Calculated properties

- Ca3RhZn3 (P-1): r2SCAN DOS within ~0.4 eV of E$_F$ 0.561 states/eV per atom
- cubic Laves phase Mg$_2$Th: HSE06 DOS within ~0.4 eV of E$_F$ 0.829 states/eV per atom
- tau-MnAl: r2SCAN+rVV10 DOS within ~0.4 eV of E$_F$ 0.515 states/eV per atom, electron spin polarization in an energy window around E$_F$ -41.40 %, highest spin magnetic moment among all atomic sites 2.826 μ_B; vs experimental value: MnAl (τ, P4/mmm): ordered moment 1.94 μB (for Mn)
- shandite-type Ni$_3$In$_2$Se$_2$: r2SCAN+rVV10 DOS within ~0.4 eV of E$_F$ 0.469 states/eV per atom
- Fe$_3$O$_4$ (Amm2): HSE06 DOS within ~0.4 eV of E$_F$ 0.148 states/eV per atom, highest spin magnetic moment among all atomic sites 3.972 μ_B; vs experimental value: Fe3O4 (Fd-3m): ordered moment 3.6 μB (single crystal, for Fe, 298 K, B (octahedral) site, possibly 1.2% Ti, room temperature uncertain)
- TiTaW$_2$Mo$_4$ (R$\bar{3}$m): vdW-DF3-opt1 DOS within ~0.4 eV of E$_F$ 0.639 states/eV per atom
- NiNbGe$_2$ (P4/nmm), neutral Nb self-interstitial, 32-site supercell: HSE06 DOS within ~0.4 eV of E$_F$ 0.314 states/eV per atom, electron spin polarization in an energy window around E$_F$ -16.74 %, highest spin magnetic moment among all atomic sites 0.542 μ_B
- SrLaNi10 (Pmmm), Al substituting for Ni (site 3 of 5), 1 in 20: r2SCAN DOS within ~0.4 eV of E$_F$ 0.887 states/eV per atom, electron spin polarization in an energy window around E$_F$ -52.11 %, total spin moment per cell 6.674 μ_B, highest spin magnetic moment among all atomic sites 0.535 μ_B
- delta-WN (P-6m2): WC DOS within ~0.4 eV of E$_F$ 0.513 states/eV per atom
- CoNi$_4$Cu$_3$ (P2/m): PBEsol DOS within ~0.4 eV of E$_F$ 1.235 states/eV per atom, electron spin polarization in an energy window around E$_F$ -46.98 %, highest spin magnetic moment among all atomic sites 1.732 μ_B
- La$_2$Pd$_3$IrSn$_4$ (C222), Zn substitutional on Pd (4-fold site), site fraction 1/9: r2SCAN+rVV10 DOS within ~0.4 eV of E$_F$ 0.525 states/eV per atom
- NbCoGe (Pnma): vdW-DF3-opt2 DOS within ~0.4 eV of E$_F$ 0.613 states/eV per atom
- MoCu (P4/mmm), Nb substitutional on Mo, site fraction 1/16: HSE06 DOS within ~0.4 eV of E$_F$ 0.537 states/eV per atom
- SrPdRhGe$_2$ (I$\bar{4}$m2), neutral antisite Ge on the Pd sublattice, 25-site supercell: OFR2 DOS within ~0.4 eV of E$_F$ 0.533 states/eV per atom
- Ni$_8$Si (I4/mmm), neutral antisite Si on the Ni sublattice (next to 10 Ni and 2 Si), 27-site supercell: r2SCAN DOS within ~0.4 eV of E$_F$ 0.905 states/eV per atom, electron spin polarization in an energy window around E$_F$ -46.74 %, total spin moment per cell 8.787 μ_B, highest spin magnetic moment among all atomic sites 0.584 μ_B
- Mo$_3$VS$_4$Te$_4$ (Pm), As substitutional on Te (site 3 of 4), site fraction 1/8: HSE06+D3(BJ) (remark: doubtful: the cell isn't fully relaxed) DOS within ~0.4 eV of E$_F$ 0.314 states/eV per atom